First-principles data

Formula; Space group; System; Theory; Remark; Computed energy gap [eV]; experimental value
La3Cd2Sn2; No. 71; -; vdW-DF; -; 0.00; -
CoNi3Ge2; No. 156; -; optPBE-vdW; -; 0.00; -
YCuW2O8; No. 2; -; HSE06; -; 2.49; -
Mn2Pd4InAs; No. 166; -; PBEsol; -; 0.00; -
C4H14Br2CoN2O6; P21/c; -; HISS; -; 5.85; -
NbMo3Se7Te; No. 156; +1% biaxial strain in the (0001) plane; r²SCAN+D3(BJ); -; 0.00; -
AgCu5; P-3m1; -; rev-vdW-DF2; -; 0.00; -
TaMo3Ru10Co2; No. 139; at 7.5 GPa; r2SCAN; -; 0.00; -
CrIr; No. 123; -; r2SCAN; -; 0.00; -
BiPbF7; No. 2; -; LDA; -; 1.47; -
Mg2Pb5S5Se2; No. 160; -; HSE06; -; 0.61; -
Ga2Te3; No. 109; on the lattice of Al2Te3; r²SCANh; -; 1.66; unstrained Ga2Te3 (F-43m): band gap 1.3 eV
InGa7Te2Se6; No. 156; at 2 GPa; HSE06+D3(BJ); -; 0.70; -
Rb2CrCl2Br2; No. 139; spins ferromagnetic; AM05; -; 0.00; -
GeS2; No. 122; -3% uniaxial strain along [001]; RS-DDH; -; 4.13; unstrained GeS2 (phase not stated): band gap 3.4 eV
Sr2RhPt3Si4; No. 115; -; r2SCAN; -; 0.00; -
C20H17ClN2O4; P1; at 1.5 GPa; LDA; -; 2.97; -
Zr4GaSi; No. 97; at 3 GPa; HSE06; -; 0.00; -
Cu3AgPb2Te6; No. 1; +3% uniaxial strain along [001]; r2SCAN; -; 0.00; -
Ca3Mg2Au2P4; No. 164; -; rSCAN; -; 0.00; -
PdSeBr; No. 12; on the lattice of PdSBr; TASK; -; 0.99; -
Zr3TiTe8; R-3m; at 1 GPa; r²SCAN+D3(BJ); -; 0.00; -
La2FeGaC; P4/mmm; on the lattice of Sc2FeGaC; PBEsol+DMFT; -; 0.00; -
Ir2Co7Ni; P3m1; at 5 GPa; r2SCAN; -; 0.00; -
FePtAl2; P4/mmm; -; r2SCAN; -; 0.00; -
CoCu3Al6; No. 156; -1.5% uniaxial strain along [1-100], other dimensions held; SG4; -; 0.00; -
α-TeO2; -; +1% uniaxial strain along [001]; DD-r²SCANH; -; 4.73; unstrained TeO2 (P41212): optical gap 3.5 eV
CsMnBr3; P63/mmc; -; PBEsol+DMFT; not the ground state; 4.39; -
ZrNb3Se8; No. 166; -2.4% biaxial strain in the (0001) plane; rev-vdW-DF2; -; 0.00; -
Cd2ZnS2Se; P3m1; at 1.5 GPa; WC; -; 0.56; -
K5AgO2Se; No. 123; -; MS1; -; 2.03; -
CsIBr6; No. 2; started as P1; LDA; -; 1.48; -